Simulation summary

When Cs6OS2 in P-3m1 is calculated with DFT (PBEsol), the heat of formation is -1.03 eV/atom.
We ran HSE06 hybrid DFT on MgVO3 (magnesium vanadium oxide) in Cmcm ((100) biaxial strain, ε∥ = +1.6%, ε⊥ = 0) and found that its maximum spin magnetic moment on a single atom is 0.791 μ_B, its E_strain is 6.622 meV atom⁻¹ and its half-trace of the in-plane stress tensor (compression negative) is 4.642 GPa.
When Mg2CdHg4S7 (magnesium cadmium mercury sulfide) in R3m ((0001) biaxial strain, ε∥ = +1.5%, ε⊥ = 0) is calculated with DFT (PBEsol), the E_strain is 4.592 meV atom⁻¹ and the half-trace of the in-plane stress tensor (compression negative) is 1.950 GPa.
We ran MACE-MPA-0 (machine-learned potential) on PdCu2 intermetallic in C2/m (uniaxially strained by +1.2% along [100]) and found that its mean atomic volume is 13.3 Å³ per atom.
When Ga4AlP3Sb2 in R3m is calculated with r2SCAN meta-GGA (remark: without LO-TO splitting), the highest Γ-point phonon frequency is 436 cm-1.
We ran r2SCAN meta-GGA on V2Fe intermetallic in Fddd and found that its Debye temperature ΘD from the average sound velocity is 477.1 K.
We ran RS-DDH on HgZn7Te8 in P3m1 and found that its computed min. direct gap is 1.312 eV.
When MgZnS2 (magnesium zinc sulfide) in R3m (-1.5% biaxial strain parallel to (0001)) is calculated with r2SCAN meta-GGA, the strain perpendicular to the (0001) plane is 1.020 %.
When MnPd5 in Cmmm is calculated with HSE06 hybrid DFT, the net magnetic moment μ is 1.01 μ_B/atom.
We ran optB88-vdW on SnSi5 (tin silicide) in P3m1 ((0001) biaxial strain, ε∥ = +3%, ε⊥ = 0) and found that its E_strain is 21.82 meV atom⁻¹ and its half-trace of the in-plane stress tensor (compression negative) is 4.813 GPa.
We ran r2SCAN meta-GGA on GaAl3N4 (gallium aluminum nitride) in P-43m (-1.5% biaxial strain parallel to (111)) and found that its E_strain is 8.185 meV atom⁻¹ and its half-trace of the in-plane stress tensor (compression negative) is -8.098 GPa.
When Al2PAs in R-3m is calculated with r2SCAN meta-GGA, the density ρ is 2.954 g/cc, the mean nearest-neighbour (NN) spacing is 2.391 Å, the length of lattice vector a is 3.944 Å, the length of lattice vector c is 40.03 Å and the mean distance between the aluminum site and the 4 closest atoms is 2.477 Å.
When Be2Zn3S4Se in I-4m2 (+3.6% shear, axes [100] and [001]) is calculated with r2SCAN0, the computed band gap is 4.79 eV.
When Co3Ag2Sn intermetallic in C2/m is calculated with DFT (PBEsol), the net magnetic moment μ is 0.82 μ_B/atom.
We ran r2SCAN meta-GGA on Zr4CuGa intermetallic in I422 and found that its phonon-limited in-plane resistivity ρab at 300 K is 118.4 μΩ-cm, its c-axis ρe-ph at 300 K is 74.19 μΩ-cm, its e-ph coupling constant is 0.619 and its electron mean free path at 300 K is 2.535 nm.
We ran optB88-vdW on Pt7Te (platinum telluride) in Fm-3m and found that its N(E) within ~0.2 eV of EF is 1.481 states/eV per atom.
When PtSnSe (platinum tin selenide) in Pca21 is calculated with PET-MAD-S 1.6 (machine-learned potential), the heat of formation is -0.64 eV/atom.
We ran DFT (PBEsol) on Zn6S3Se2Te in P3m1 and found that its elastic stiffness constant C33 is 130.6 GPa, its elastic stiffness constant C44 is 24.07 GPa, its Poisson's ratio (Hill) is 0.308, its aggregate compressional wave velocity VP is 4.627 km s⁻¹, its isotropic aggregate VS is 2.437 km s⁻¹ and its Debye temperature ΘD from the average sound velocity is 291.2 K.
When Ta3NbCo4Ge4 (tantalum niobium cobalt germanide) in P-43m (uniaxially strained by +1% along [110]) is calculated with HSE12, the computed min. direct gap is 2.119 eV, the E_strain is 1.432 meV atom⁻¹ and the uniaxial stress (tension positive) is 3.083 GPa.
We ran TM on Y3Au3Ag3Al2Ga in Imm2 (remark: doubtful: it includes the strain energy of another functional's geometry) and found that its formation energy referenced to the F-43m phases of YAuAgAl and YAuAgGa is -2.998 meV atom⁻¹.
When Hf2WGa3 intermetallic in R-3m (at the lattice parameters of Hf2WAl3) is calculated with HSE06 hybrid DFT, the N(E) within ~0.2 eV of EF is 0.412 states/eV per atom.
When Co8AgPd intermetallic in C2/m is calculated with DFT (PBEsol), the density ρ is 9.849 g/cc, the mean nearest-neighbour (NN) spacing is 2.409 Å, the length of lattice vector a is 4.309 Å, the unit-cell edge length b is 13.04 Å, the length of lattice vector c is 4.307 Å and the angle between the a and c axes of the conventional cell is 107.1 deg.
We ran BEEF-vdW on CaMg3Zn in I4mm and found that its heat of formation is -0.07 eV/atom.
When Ga2InN2As in P3m1 is calculated with HSE06 hybrid DFT, the computed band gap is 0.00 eV.
We ran DFT (PBEsol) on chalcopyrite CuTlTe2 ((001) biaxial strain, ε∥ = -1.5%, ε⊥ = 0) (remark: without LO-TO splitting) and found that its highest Γ-point phonon frequency is 197 cm-1.
When FeB2 in Pnma (at 5 GPa) is calculated with PBEsol+DMFT, the largest persistent d-electron local moment in the paramagnet is 0.039 μ_B and the largest instantaneous d-shell magnetic moment is 1.643 μ_B.
When SnPb3SeTe3 in R3m is calculated with HSE06 hybrid DFT, the computed band gap is 0.78 eV.
When ZrIrAuIn in F-43m is calculated with MACE-MPA-0 (machine-learned potential), the elastic stiffness constant C11 is 132.1 GPa, the elastic stiffness constant C12 is 143.5 GPa and the elastic stiffness constant C44 is 28.20 GPa.
When MgZn2S3 (magnesium zinc sulfide) in P-4m2 is calculated with HISS+SOC, the computed min. direct gap is 4.127 eV.
When NaAgIn2S2Te2 in C2 is calculated with DFT (PBEsol) (remark: doubtful), the average electronic part of the relative permittivity is 7.935 and the n∞ (orientational average) is 2.817.
We ran r2SCAN meta-GGA on SrTaO3 in P4/mbm and found that its mean atomic volume is 13.1 Å³ per atom.
We ran rVV10 on HgSnSe in Cmme (+2% biaxial strain in the (001) plane) and found that its lowest optical-branch frequency at the BZ center (negative for an imaginary mode) is -60.69 cm-1.